DFT results

## 5-atom Cu cluster adsorbed on Cl-passivated Si(100)-2×1, one Cl bonded to every dimer atom, most stable structure located, not reacted with the substrate
DFT-PBEsol results
remark: the same calculation in r2SCAN+rVV10 missed its lab check; an atom lies within the surface; rests on an intact structure that is metastable against reacting with the surface
binding energy per atom against isolated adatoms (positive if bound): 0.50 eV
energy to detach one atom as an isolated adatom: 0.61 eV
energy per atom relative to the bulk metal: 1.08 eV
binding energy per atom against free atoms (positive if bound): 3.00 eV
energy to split into adsorbed clusters of 3 and 2 atoms: 0.90 eV

## a 2-atom W cluster on monolayer 1T-SnS2, lowest form found, including any reaction with the surface
rev-vdW-DF2 results
remark: the same calculation in r2SCAN+rVV10 missed its lab check; it reacts with the surface, and a lower structure may well be missing
binding energy per atom against isolated adatoms (positive if bound): 0.59 eV
energy per atom relative to the bulk metal: 0.74 eV
binding energy per atom against free atoms (positive if bound): 7.99 eV

## a 6-atom Ti cluster on bare tetragonal W2N(001), of the β-Mo2N type, lowest form found, unreacted with the surface
r²SCAN+rVV10 results
remark: this method missed its lab check; a larger cell may hold a lower, longer shape; rests on an intact structure that is metastable against reacting with the surface; the slab's magnetism may be an artefact; the surface is metastable, as it has a lower form
binding energy per atom against isolated adatoms (positive if bound): 0.48 eV
energy to detach one atom as an isolated adatom: 0.78 eV
energy per atom relative to the bulk metal: -0.35 eV
binding energy per atom against free atoms (positive if bound): 5.22 eV
energy to split into adsorbed clusters of 4 and 2 atoms: 0.99 eV
energy to split into adsorbed clusters of 3 and 3 atoms: 1.73 eV

## adsorbed indium cluster of 2 atoms on graphene, most stable structure located, not reacted with the substrate
DFT-PBEsol results
remark: the same calculation in r2SCAN+rVV10 missed its lab check
binding energy per atom against isolated adatoms (positive if bound): 0.10 eV
energy to detach one atom as an isolated adatom: 0.20 eV
binding energy per atom against free atoms (positive if bound): 1.06 eV

## a 2-atom Au cluster on bare β-Si3N4(0001), lowest form found, unreacted with the surface
DFT-PBEsol results
remark: the same calculation in r2SCAN+rVV10 missed its lab check; the surface is metastable, as it has a lower form; the flat form isn't level
binding energy per atom against isolated adatoms (positive if bound): 0.59 eV
energy to detach one atom as an isolated adatom: 1.19 eV
energy per atom relative to the bulk metal: 0.46 eV
binding energy per atom against free atoms (positive if bound): 3.27 eV

## Ru_4 on clean AlN(10-10), most stable structure located, not reacted with the substrate
DFT-PBEsol results
remark: the same calculation in r2SCAN+rVV10 missed its lab check; a larger cell may hold a lower, longer shape
binding energy per atom against isolated adatoms (positive if bound): 1.32 eV
energy to detach one atom as an isolated adatom: 2.61 eV
energy per atom relative to the bulk metal: 2.45 eV
binding energy per atom against free atoms (positive if bound): 5.32 eV
energy to split into adsorbed clusters of 2 and 2 atoms: 1.71 eV

## Ir_2 cluster on uncovered β-Mo2N(001), most stable structure located, not reacted with the substrate
RPBE results
remark: the same calculation in r2SCAN+rVV10 missed its lab check; rests on an intact structure that is metastable against reacting with the surface
binding energy per atom against isolated adatoms (positive if bound): -0.50 eV
energy to detach one atom as an isolated adatom: -1.00 eV
energy per atom relative to the bulk metal: 1.37 eV
binding energy per atom against free atoms (positive if bound): 5.16 eV

## Ru ad-cluster of 5 atoms on Mo(110), most stable structure located, not reacted with the substrate
DFT-PBEsol results
remark: the same calculation in r2SCAN+rVV10 missed its lab check
binding energy per atom against isolated adatoms (positive if bound): 0.13 eV
energy to detach one atom as an isolated adatom: 0.15 eV
energy per atom relative to the bulk metal: 0.44 eV
binding energy per atom against free atoms (positive if bound): 7.33 eV
energy to split into adsorbed clusters of 3 and 2 atoms: 0.35 eV